r2SCAN gives orthorhombic InZnON [Pmn21] a magnetization M of 0.00 μ_B/atom.
DFT (r²SCAN) predicts that perovskite CoMgH3 (start: r²SCAN) has a band gap of the r2SCAN starting point for G0W0 of 1.28 eV.